Simulation summary

[dielectric-dependent r2SCAN hybrid on r2SCAN geometries] cubic Si (Fd-3m), substitutional Bi on the Si site at the 30° Shockley partial dislocation, Burgers vector 1/6⟨112⟩, line along ⟨110⟩, glide plane (111), core structure: glide set, with its core atoms paired along the line, one defect per 15.4 Å of line (remark: the same calculation in r2SCAN missed its lab check): defect–dislocation interaction energy at defect charge q = +1, with attraction counted as positive = 0.33 eV
[DFT (r2SCAN)] cubic GaAs (F-43m), H interstitial at the As-core 30° Shockley partial dislocation, Burgers vector 1/6⟨112⟩, line along ⟨110⟩, glide plane (111), core structure: glide set, with its core atoms paired along the line, one defect per 16.0 Å of line (remark: this method missed its lab check in Si; includes the potential of a charged line, which depends on the cell): binding energy to the dislocation (positive = attractive) for a mid-gap Fermi level, charge state -1 at the core and +1 in the bulk = 1.41 eV, defect–dislocation interaction energy at defect charge q = -1, with attraction counted as positive = 1.85 eV
[DFT (r2SCAN)] hexagonal SiC (P63mc), substitutional S on the C site at the C-core 90° Shockley partial in the basal plane, 4H polytype, Burgers vector 1/3⟨1-100⟩, line along ⟨11-20⟩, glide plane (0001), core structure: glide set, with the double-period reconstruction, one defect per 12.3 Å of line (remark: this method missed its lab check in Si; the clean core has a lower form, which was corrected for): binding energy to the dislocation (positive = attractive) for a mid-gap Fermi level, charge state +1 at the core and +2 in the bulk = 1.61 eV, defect–dislocation interaction energy at defect charge q = +2, with attraction counted as positive = 0.95 eV, defect–dislocation interaction energy at defect charge q = +1, with attraction counted as positive = 2.41 eV, defect–dislocation interaction energy at defect charge q = 0, with attraction counted as positive = 3.27 eV
[r2SCAN on PBEsol geometries] cubic Cu (Fm-3m), substitutional Ru on the Cu site at the 1/2⟨110⟩ edge dislocation, Burgers vector 1/2⟨110⟩, line along ⟨112⟩, glide plane (111), one defect per 8.7 Å of line (remark: this method missed its lab check): dislocation binding energy E_b (E_b > 0 means attraction) = 0.07 eV
[r2SCAN on PBEsol geometries] Mo (Im-3m), Ir on Mo's site at the 1/2⟨111⟩ screw dislocation, Burgers vector 1/2⟨111⟩, line along ⟨111⟩, one defect per 8.1 Å of line (remark: this method missed its lab check in other metals): dislocation binding energy E_b (E_b > 0 means attraction) = 0.78 eV
[r2SCAN on PBEsol geometries] cubic W (Im-3m), substitutional Rh on the W site at the 1/2⟨111⟩ screw dislocation, Burgers vector 1/2⟨111⟩, line along ⟨111⟩, one defect per 8.2 Å of line (remark: this method missed its lab check): dislocation binding energy E_b (E_b > 0 means attraction) = 1.12 eV
[DFT-PBEsol] cubic Ir (Fm-3m), P_Ir at the 60° 1/2⟨110⟩ dislocation, Burgers vector 1/2⟨110⟩, line along ⟨110⟩, glide plane (111), one defect per 8.1 Å of line (remark: the same calculation in r2SCAN missed its lab check in other metals): dislocation binding energy E_b (E_b > 0 means attraction) = 1.33 eV
[HSE06 on r2SCAN geometries] cubic Ge (Fd-3m), Cu on an interstitial site at the Shockley partial with a 30° angle between Burgers vector and dislocation line, Burgers vector 1/6⟨112⟩, line along ⟨110⟩, glide plane (111), core structure: glide set, with its core atoms paired along the line, one defect per 16.1 Å of line (remark: the same calculation in r2SCAN missed its lab check in Si; an electronic state is unsure): binding energy to the dislocation (positive = attractive) at a Fermi level 0.11 eV above the VBM = 0.40 eV, binding energy to the dislocation (positive = attractive) at a Fermi level 0.61 eV above the VBM = 0.99 eV